Simulation summary

Calculations on lithium in an interstitial position in monoclinic Al1 B2 Bi1 O6 [C2] with r2SCAN yield an E$_b$ of one added Li atom of 0.55 eV, a voltage for inserting one lithium atom of 0.55 V, a V(host + one Li atom) − V(host) of 11.7 Å3 and a Δμ$_{tot}$ of the cell upon incorporation of a single Li atom of 1 μB.